DFT results

At the r2SCAN+rVV10 level, the Bi2In6Ni (10-10) surface in P-62m (20.6 Å thick film) (remark: doubtful: the cells may differ in a second way, such as a distortion that only some of them made, so their differences needn't come from the stated change) shows an E_surf of 0.48 J m⁻².

According to PBEsol, CMgTi2 in R3m has a density of electronic states g(E) within roughly 0.2 eV on either side of the Fermi level of 0.693 states/eV per atom, an average Fermi velocity of 2.698 10⁵ m/s, a Hill-averaged shear modulus G_H of 35.61 GPa, a modulus of elasticity (Hill average) of 95.64 GPa, an elastic modulus C11 of 229.5 GPa and an elastic modulus C12 of 77.70 GPa.

At the HSE06 level, Cu substituting for Zn (next to 4 Ir and 4 Zn) in TaIrZn2 in F-43m (1 in 16) shows a computed widest band gap in the vicinity of the Fermi level of 0.362 eV and a computed HOMO-LUMO energy gap ΔE_HL of 0.000 eV.

According to HSE06, the C4NZr5 (001) surface in Immm (16.4 Å thick film) (remark: doubtful: it includes the strain energy of another functional's geometry) has an E_surf of 3.58 J m⁻².

At the N12 level, L12 Fe3Pt shows a net magnetization of 2.08 μ_B/atom. Experiment gives it a saturation moment per atom of 2.2 μB (Cu3Au (L1_2) type, ordered, extrapolated to 0 K, magnetization).

According to HSE06+D3, AsBi5Sb2Se4Te8 in Pm (remark: doubtful: the cells may differ in a second way, such as a distortion that only some of them made, so their differences needn't come from the stated change) has a ΔH_mix relative to Bi3SbSe2Te4 (R3m) and As3SbSe2Te4 (R3m) of 9.048 meV/atom.

At the HSE06 level, the layered LiMoO2 (10-10) surface in R-3m (4.8 Å thick film) shows a work function φ of 3.57 eV.

At the HSEsol level, the S_Cl defect in SCOC (Sr2CuO2Cl2) in I4/mmm (1 out of 10) shows a density of electronic states g(E) within roughly 0.4 eV on either side of the Fermi level of 0.106 states/eV per atom.

At the PBEsol level, the Cd3MgS3Se (11-20) surface in P3m1 (6.2 Å thick film) shows an ionization potential of 6.02 eV.

According to r2SCAN+D3(BJ), the N_O defect in Br2OSr2 in Ibam (1 out of 6) has a net spin magnetic moment per cell of 1 μ_B and a highest spin moment of any atom of 0.796 μ_B.

At the PBEsol level, the V_O⁰ defect in InOY3 in P63/mmc (pure-element reservoirs, 30-atom supercell) shows an energy of formation of 6.17 eV.

According to PBEsol, the α-iron disilicide (101) surface (11.9 Å thick film) has a density of electronic states g(E) within roughly 0.2 eV on either side of the Fermi level of 0.371 states/eV per atom.

At the SOGGA level, the (001) surface of CoPd2 in I4/mmm (11.1 Å film) shows a density of electronic states g(E) within roughly 0.2 eV on either side of the Fermi level of 1.104 states/eV per atom, a near-E_F spin polarization of -66.81 % and a highest spin moment of any atom of 2.060 μ_B.

According to PBEsol, the (110) surface of Y2PdGa in P4/mmm (12.4 Å film) has an E_surf of 1.20 J m⁻².

At the PET-OMat-S (machine-learned potential) level, B3Co6GeHf3Si2 in Fmm2 shows a ΔH_f of -0.62 eV atom⁻¹.

At the SevenNet-0 (machine-learned potential) level, the V_Se⁰ defect (next to 2 Pt and 1 Te) in a sheet of PtSe4Te (pure-element reservoirs, 36-atom supercell) shows an energy of formation of -0.08 eV.

At the HSE06 level, the Co_Cu defect in Al10Cu2Pt3 in I4/mmm (1 out of 4) shows a density of electronic states g(E) within roughly 0.4 eV on either side of the Fermi level of 0.335 states/eV per atom.

At the r2SCAN level, the Ag3In2Sn2 (001) surface in C2/m (9.6 Å thick film) shows a work function φ of 4.33 eV.

According to HSE06, the V_Rh⁰ defect in CoRhTi4 in P4/mmm (24-atom supercell) has a density of electronic states g(E) within roughly 0.4 eV on either side of the Fermi level of 0.534 states/eV per atom, a near-E_F spin polarization of 10.67 % and a highest spin moment of any atom of 1.569 μ_B.

At the vdW-DF level, Lu2O8V3 in C2/m shows a density of electronic states g(E) within roughly 0.4 eV on either side of the Fermi level of 0.506 states/eV per atom, a near-E_F spin polarization of 97.89 % and a highest spin moment of any atom of 1.627 μ_B.

At the r2SCAN-L level, ordered PtGe0.5Sn0.5 in Pmmn shows a density of electronic states g(E) within roughly 0.4 eV on either side of the Fermi level of 0.397 states/eV per atom.

At the PBEsol level, the P_Ge defect (site 6 of 8) in Ge8SiSn5 in Imm2 (1 out of 16) shows a density of electronic states g(E) within roughly 0.4 eV on either side of the Fermi level of 0.155 states/eV per atom.

At the r2SCAN+rVV10 level, LiCrBr4 in P2/m shows a mean interlayer d-spacing of 6.066 Å.

At the PET-OMat-S (machine-learned potential) level, the (110) surface of PuBi in Fm-3m (13.4 Å film) (remark: not the ground state) shows an E_surf of 0.77 J m⁻².